Formula; Symmetry; System; Theory; Remark; Energy relative to the P4/nmm phase [meV atom⁻¹]
orthorhombic YCa3; Cmmm, No. 65; -; TPSS; doubtful: it includes the strain energy of another functional's geometry; 61.03
orthorhombic Zr2Si; Pnma, No. 62; -; rMS-RPBEl; doubtful: it includes the strain energy of another functional's geometry; -2.85
cubic WC; P213, No. 198; -; HSE06; doubtful: it includes the strain energy of another functional's geometry; 531.6
RuSi; Fm-3m; -; RPA@r2SCAN; -; 560.5
CoPdAs; F-43m; -; WC; doubtful: it includes the strain energy of another functional's geometry; 234.0
tetragonal CuHfZr; P4/mmm, No. 123; -; optB86b-vdW; doubtful: it includes the strain energy of another functional's geometry; -0.35
orthorhombic SnS; Pmn21, No. 31; -; LDA; doubtful: it includes the strain energy of another functional's geometry; -100.3
tetragonal NaHSe; P4mm, No. 99; -; N12; doubtful: it includes the strain energy of another functional's geometry; 32.36
HfZrAg; I4mm; -; WC; doubtful: it includes the strain energy of another functional's geometry; -2.36
CuPt-ordered In2AsSb; R3m, No. 160; -; RPA@r2SCAN; -; -199.6
SnTe3; P4/nmm; started as P21/m; HSE06; doubtful: it includes the strain energy of another functional's geometry; 0.03
PbO; F-43m; -; SevenNet-0 (machine-learned potential); doubtful: it includes the strain energy of another functional's geometry; 200.2
TaPd; Pm-3m; -; SevenNet-0 (machine-learned potential); -; 189.3
hexagonal ZrS; P63/mmc, No. 194; -; RPA@r2SCAN; doubtful: it includes the strain energy of another functional's geometry; -111.5
cubic NiCo; Pm-3m, No. 221; -; RPA@PBEsol; doubtful: it includes the strain energy of another functional's geometry; 141.8
rhombohedral NiTi; R-3m, No. 166; -; RPA@r2SCAN; -; 205.2